Within HSE06, a pair made of As replacing N and Mn replacing Ga (As_{N}–Mn_{Ga}) in GaN (gallium nitride) (charge +1, spin 3/2, about Cs symmetry, nucleus: As with 1 Mn at 2.28 Å and 3 Ga at 2.30 to 2.31 Å, part of the defect, 2.28 Å from the atom with the most spin) (remark: the isotropic part lacks core polarization; in a test radical the isotropic part was over 25% off the all-electron value) is found to have a ⁷⁵As isotropic hfcc of -35.8 MHz and a b(⁷⁵As) (anisotropic hf term, A∥ = a + 2b) of -27.4 MHz.